DFT results

Compound & Space group & System & Theory & Remark & Formation energy per atom [eV per atom] \\
\hline
SnPtS2Se2 & Pm & sheet, 1 layer & PET-MAD-S 1.6 (machine-learned potential) & doubtful: it includes the strain energy of another functional's geometry & -0.44 \\